Calculated properties

Task: estimate the harmonic transition-state theory on rev-vdW-DF2 result for the reaction Ru(acac)2(CO)2* + O* → Ru(CH3C(O)CHC(CH2)O)(acac)(CO)2* + OH* on Ru(0001) precovered with 7.5 O per nm² (1.59 nm² cell, acac: acetylacetonate) (remark: this method missed its lab check on clean surfaces' barriers; may be too fast, as any rise to the separated fragments isn't counted).
Answer: log10 of the forward rate constant in s⁻¹ (200 °C, per site at unit coverages) 2.6, log10 of the forward rate constant in s⁻¹ (300 °C, per site at unit coverages) 4.4 and log10 of the forward rate constant in s⁻¹ (400 °C, per site at unit coverages) 5.7

Q: What does harmonic transition-state theory on RPBE//rev-vdW-DF2 give for the carbon-depositing step CCF2* → CF2* + C* on the (100) face of rhodium?
A: The log10 of the forward rate constant in s⁻¹ (200 °C) is 3.6, the log10 of the forward rate constant in s⁻¹ (300 °C) is 5.3, the log10 of the forward rate constant in s⁻¹ (400 °C) is 6.5 and the log10 of the backward rate constant in s⁻¹ (300 °C, per site at unit coverages) is 0.2.

Task: estimate the harmonic transition-state theory on rev-vdW-DF2 result for the reaction Al(acac)I* → AlI* + acac* on Al/Cu-terminated θ-CuAl2(101) (acac: acetylacetonate) (remark: this method missed its lab check on barriers).
Answer: log10 of the forward rate constant in s⁻¹ (200 °C) 1.9, log10 of the forward rate constant in s⁻¹ (300 °C) 4.2, log10 of the forward rate constant in s⁻¹ (400 °C) 5.8 and log10 of the backward rate constant in s⁻¹ (300 °C, per site at unit coverages) 8.1

Task: estimate the harmonic transition-state theory on r²SCAN+rVV10//rev-vdW-DF2 result for the elementary step HCOOH* → HCOO* + H* on CH2CHCH2-covered Ir(211) with 1.8 preadsorbed CH2CHCH2 per nm² (lateral cell area: 1.09 nm²) (remark: the same calculation in rev-vdW-DF2 missed its lab check on clean surfaces' barriers; the barrier may be too low, as DFT didn't follow the whole path).
Answer: log10 of the forward rate constant in s⁻¹ (200 °C) 11.5, log10 of the forward rate constant in s⁻¹ (300 °C) 11.9, log10 of the forward rate constant in s⁻¹ (400 °C) 12.1 and log10 of the backward rate constant in s⁻¹ (300 °C, per site at unit coverages) 0.0

Task: estimate the harmonic transition-state theory on rev-vdW-DF2 result for the SiF4* → SiF3* + F* step on a RhSi(011) surface (MnP type, b < a < c) terminated by Si and precovered with 15.2 Si atoms per nm² (lateral cell area: 1.58 nm²) (remark: this method missed its lab check on clean surfaces' barriers).
Answer: log10 of the forward rate constant in s⁻¹ (200 °C) 3.4, log10 of the forward rate constant in s⁻¹ (300 °C) 4.9, log10 of the forward rate constant in s⁻¹ (400 °C) 5.9, log10 of the backward rate constant in s⁻¹ (300 °C, per site at unit coverages) -1.1 and log10 of the reaction probability per collision from the gas (300 °C) -8.1

Q: What does harmonic transition-state theory on r²SCAN+rVV10//rev-vdW-DF2 give for the reaction (Cp)* → CHCHCHCHCH* on Al/Ru-terminated RuAl(110) (remark: the same calculation in rev-vdW-DF2 missed its lab check on barriers; the slab's lower magnetic state isn't used)?
A: The log10 of the forward rate constant in s⁻¹ (200 °C) is 4.7, the log10 of the forward rate constant in s⁻¹ (300 °C) is 6.1, the log10 of the forward rate constant in s⁻¹ (400 °C) is 7.1 and the log10 of the backward rate constant in s⁻¹ (300 °C) is 6.5.

Q: What does harmonic transition-state theory on optB88-vdW//rev-vdW-DF2 give for SiH(CH3)3* → Si(CH3)3* + H* on Pt(111) (remark: the same calculation in rev-vdW-DF2 missed its lab check on barriers; the path may rise further; it probably has a faster way to split; only an estimate, as no saddle converged)?
A: The log10 of the forward rate constant in s⁻¹ (200 °C) is 5.6, the log10 of the forward rate constant in s⁻¹ (300 °C) is 6.6, the log10 of the forward rate constant in s⁻¹ (400 °C) is 7.3, the log10 of the backward rate constant in s⁻¹ (300 °C, per site at unit coverages) is -5.1 and the log10 of the reaction probability per collision from the gas (300 °C) is -3.2.

Task: estimate the harmonic transition-state theory on rev-vdW-DF2 result for the reaction Ni(iPr-dad)2* → Ni(CH3CH(CH2)NCHCHNCH(CH3)CH3)(iPr-dad)* + H* on Al-terminated NiAl(100) (iPr-dad: 1,4-diisopropyl-1,4-diazabutadiene) (remark: this method missed its lab check on barriers).
Answer: log10 of the forward rate constant in s⁻¹ (200 °C) 2.2, log10 of the forward rate constant in s⁻¹ (300 °C) 4.1, log10 of the forward rate constant in s⁻¹ (400 °C) 5.4, log10 of the backward rate constant in s⁻¹ (300 °C, per site at unit coverages) -32.4 and log10 of the reaction probability per collision from the gas (300 °C) 0.0

Task: estimate the harmonic transition-state theory on RPBE//rev-vdW-DF2 result for the reaction SiHOCH3* → SiOCH3* + H* on Si-terminated ZrSi2(021) (axes c < a < b) (remark: the barrier may be too low, as DFT didn't follow the whole path).
Answer: log10 of the forward rate constant in s⁻¹ (200 °C) 13.0, log10 of the forward rate constant in s⁻¹ (300 °C) 13.1, log10 of the forward rate constant in s⁻¹ (400 °C) 13.1 and log10 of the backward rate constant in s⁻¹ (300 °C, per site at unit coverages) 3.8

Q: What does harmonic transition-state theory on rev-vdW-DF2 give for the transfer of one hydrogen atom from CHCCHCC* to the surface, leaving CCCHCC*, on Al/Co-terminated CoAl(110) at an initial coverage of 14.3 Al* per nm² (lateral cell area: 0.91 nm²) (remark: this method missed its lab check on clean surfaces' barriers; the surface itself rearranges)?
A: The log10 of the forward rate constant in s⁻¹ (200 °C) is -2.9, the log10 of the forward rate constant in s⁻¹ (300 °C) is 0.1, the log10 of the forward rate constant in s⁻¹ (400 °C) is 2.2 and the log10 of the backward rate constant in s⁻¹ (300 °C, per site at unit coverages) is 0.7.

Task: estimate the harmonic transition-state theory on rev-vdW-DF2 result for the reaction CH3CH2CH2* → CH3CH2CH* + H* on Si/Ti-terminated Ti5Si3(0001) (remark: this method missed its lab check on barriers; the program warned about an electronic state; the barrier may be too low, as DFT didn't follow the whole path).
Answer: log10 of the forward rate constant in s⁻¹ (200 °C) 4.5, log10 of the forward rate constant in s⁻¹ (300 °C) 6.1, log10 of the forward rate constant in s⁻¹ (400 °C) 7.2 and log10 of the backward rate constant in s⁻¹ (300 °C, per site at unit coverages) -1.8

Q: What does harmonic transition-state theory on RPBE//rev-vdW-DF2 give for the reaction CO* → C* + O* on Mo(110) precovered with 2.3 acac per nm² (1.75 nm² cell, acac: acetylacetonate) (remark: the layer has a lower arrangement that the search missed)?
A: The log10 of the forward rate constant in s⁻¹ (200 °C) is 0.9, the log10 of the forward rate constant in s⁻¹ (300 °C) is 2.8, the log10 of the forward rate constant in s⁻¹ (400 °C) is 4.2 and the log10 of the backward rate constant in s⁻¹ (300 °C, per site at unit coverages) is -8.3.

Q: What does harmonic transition-state theory on optB88-vdW//rev-vdW-DF2 give for the reaction C2H2* → 2 CH* on Al/Cu-terminated η2-CuAl(001) (axes b < c < a) (remark: the same calculation in rev-vdW-DF2 missed its lab check on barriers)?
A: The log10 of the forward rate constant in s⁻¹ (200 °C) is -10.4, the log10 of the forward rate constant in s⁻¹ (300 °C) is -6.4, the log10 of the forward rate constant in s⁻¹ (400 °C) is -3.5, the log10 of the backward rate constant in s⁻¹ (300 °C, per site at unit coverages) is -3.5 and the log10 of the reaction probability per collision from the gas (300 °C) is -4.4.

Task: estimate the harmonic transition-state theory on rev-vdW-DF2 result for the formation of SiH3SiH2SiH2* and HI* from Si3H8* and I* on Si-terminated MoSi2(10-11) (hexagonal phase) (remark: this method missed its lab check on barriers; the surface itself rearranges; the barrier may be too low, as DFT didn't follow the whole path).
Answer: log10 of the forward rate constant in s⁻¹ (200 °C, per site at unit coverages) -1.1, log10 of the forward rate constant in s⁻¹ (300 °C, per site at unit coverages) 1.1 and log10 of the forward rate constant in s⁻¹ (400 °C, per site at unit coverages) 2.6

Task: estimate the harmonic transition-state theory on RPBE//rev-vdW-DF2 result for the reaction H2* → 2 H* on Si-terminated CoSi2(111) precovered with 10.8 H per nm² (lateral cell area: 1.12 nm²).
Answer: log10 of the forward rate constant in s⁻¹ (200 °C) -0.7, log10 of the forward rate constant in s⁻¹ (300 °C) 1.1, log10 of the forward rate constant in s⁻¹ (400 °C) 2.4, log10 of the backward rate constant in s⁻¹ (300 °C, per site at unit coverages) 1.2 and log10 of the reaction probability per collision from the gas (300 °C, if the layer doesn't block it) -11.3

Q: What does harmonic transition-state theory on optB88-vdW//rev-vdW-DF2 give for *Si3H8 decomposition to *SiH3SiH2 + *SiH3 over the Si-terminated (110) facet of Mo3Si already covered by 8.9 Cl adatoms per nm² (lateral cell area: 1.35 nm²) (remark: the same calculation in rev-vdW-DF2 missed its lab check on clean surfaces' barriers; the layer rearranges into a higher form than its reference, and a lower one may exist; DFT didn't follow the whole path)?
A: The log10 of the forward rate constant in s⁻¹ (200 °C) is -18.8, the log10 of the forward rate constant in s⁻¹ (300 °C) is -13.8, the log10 of the forward rate constant in s⁻¹ (400 °C) is -10.4, the log10 of the backward rate constant in s⁻¹ (300 °C, per site at unit coverages) is 3.7 and the log10 of the reaction probability per collision from the gas (300 °C, if the layer doesn't block it) is -26.3.

Task: estimate the harmonic transition-state theory on optB88-vdW//rev-vdW-DF2 result for MoO2Br2* → MoOBr2* + O* on the Si-terminated Mo5Si3(110) surface (remark: the same calculation in rev-vdW-DF2 missed its lab check on barriers; it probably has a faster way to split).
Answer: log10 of the forward rate constant in s⁻¹ (200 °C) 9.1, log10 of the forward rate constant in s⁻¹ (300 °C) 9.8, log10 of the forward rate constant in s⁻¹ (400 °C) 10.3, log10 of the backward rate constant in s⁻¹ (300 °C, per site at unit coverages) 0.6 and log10 of the reaction probability per collision from the gas (300 °C) 0.0

Q: What does harmonic transition-state theory on optB88-vdW//rev-vdW-DF2 give for the reaction Pt(CH3)3(Cp)* → Pt(CH3)2(Cp)* + CH3* on Si-terminated PtSi(011) (axes b < a < c) precovered with 3.8 N(CH3)2 per nm² (1.58 nm² cell) (remark: the same calculation in rev-vdW-DF2 missed its lab check on clean surfaces' barriers; may be too fast, as any rise to the separated fragments isn't counted)?
A: The log10 of the forward rate constant in s⁻¹ (200 °C) is 2.4, the log10 of the forward rate constant in s⁻¹ (300 °C) is 4.1, the log10 of the forward rate constant in s⁻¹ (400 °C) is 5.3 and the log10 of the reaction probability per collision from the gas (300 °C, if the layer doesn't block it) is -8.2.

Q: What does harmonic transition-state theory on optB88-vdW//rev-vdW-DF2 give for WO2Cl2(ads) → WO2Cl(ads) + Cl(ads) on WSi2(112) (tetragonal, Si termination, I precoverage 5.6 nm⁻²) (lateral cell area: 1.24 nm²) (remark: the same calculation in rev-vdW-DF2 missed its lab check on clean surfaces' barriers; the surface itself rearranges; the layer rearranges into a lower form than its reference; an adsorbed state may be short-lived; the saddle has no imaginary mode on a rigid slab; counts from the reactant's rearranged layer; the top may be too high, as its layer is in a higher form than the reactant's; may include a further rebuilding of the surface; may be too fast, as any rise to the separated fragments isn't counted)?
A: The log10 of the forward rate constant in s⁻¹ (200 °C) is 7.1, the log10 of the forward rate constant in s⁻¹ (300 °C) is 8.1 and the log10 of the forward rate constant in s⁻¹ (400 °C) is 8.7.

Task: estimate the harmonic transition-state theory on rev-vdW-DF2 result for the reaction Ni(CO)* → Ni* + CO* on Ni-terminated δ-Ni2Si(100) (axes b < a < c) precovered with 5.7 CO per nm² (lateral cell area: 1.05 nm²) (remark: this method missed its lab check on clean surfaces' barriers; the surface itself rearranges; no saddle, and the path may rise further; may be too fast, as any rise to the separated fragments isn't counted).
Answer: log10 of the forward rate constant in s⁻¹ (200 °C) 2.9, log10 of the forward rate constant in s⁻¹ (300 °C) 4.4 and log10 of the forward rate constant in s⁻¹ (400 °C) 5.6

Task: estimate the harmonic transition-state theory on RPBE//rev-vdW-DF2 result for the reaction Hf(N(CH3)2)(NH2)(Cp)* → Hf(NH2)(Cp)* + N(CH3)2* on Hf/N-terminated HfN(100).
Answer: log10 of the forward rate constant in s⁻¹ (200 °C) 1.8, log10 of the forward rate constant in s⁻¹ (300 °C) 3.8, log10 of the forward rate constant in s⁻¹ (400 °C) 5.2 and log10 of the backward rate constant in s⁻¹ (300 °C, per site at unit coverages) 2.6

Task: estimate the harmonic transition-state theory on r²SCAN+rVV10//rev-vdW-DF2 result for the decomposition of surface-bound SiH2I2 to surface-bound SiH2I and I on Si-terminated NbSi2(10-12) bearing an I precoverage of 5.2 per nm² (lateral cell area: 1.53 nm²) (remark: the same calculation in rev-vdW-DF2 missed its lab check on clean surfaces' barriers; the surface itself rearranges; a lower path, on which other bonds change too, may exist).
Answer: log10 of the forward rate constant in s⁻¹ (200 °C) -0.9, log10 of the forward rate constant in s⁻¹ (300 °C) 1.4 and log10 of the forward rate constant in s⁻¹ (400 °C) 2.9

Task: estimate the harmonic transition-state theory on rev-vdW-DF2 result for Si3H8* → SiH3SiH2* + SiH3* on the (111) face of NiSi, Ni/Si-terminated, with 1.9 acac nm⁻² preadsorbed (1.54 nm² cell, acac: acetylacetonate) (remark: this method missed its lab check on clean surfaces' barriers; an adsorbed state may be short-lived; the surface itself rearranges; only an estimate, as no saddle converged).
Answer: log10 of the forward rate constant in s⁻¹ (200 °C) 3.0, log10 of the forward rate constant in s⁻¹ (300 °C) 4.3 and log10 of the forward rate constant in s⁻¹ (400 °C) 5.2

Q: What does harmonic transition-state theory on RPBE//rev-vdW-DF2 give for AlH2* → AlH* + H* on the Al-terminated Ni2Al3(10-11) surface?
A: The log10 of the forward rate constant in s⁻¹ (200 °C) is 12.3, the log10 of the forward rate constant in s⁻¹ (300 °C) is 12.5, the log10 of the forward rate constant in s⁻¹ (400 °C) is 12.7 and the log10 of the backward rate constant in s⁻¹ (300 °C, per site at unit coverages) is 9.5.